Computed values

crystal	space group	method	remark	magnetic moment per atom [μB per atom]
SrY2O4	Pnma	HSE06	-	0.00
Mg1 O5 Te2	#60	r2SCANh	-	0.00
MgCuSn	F-43m	r2SCAN	-	0.00
N3 Ti4 Zn1	#63	r2SCAN	-	0.00
Co1 Hf6 N4	#63	r2SCAN+rVV10	-	0.00
B6 Nb1 Ta4	#65	r2SCAN	-	0.00
Al3 Sr2 Zn1	#8	PBEsol	-	0.00
In1 N1 Pr2	#63	r2SCAN	4f moments left out	0.00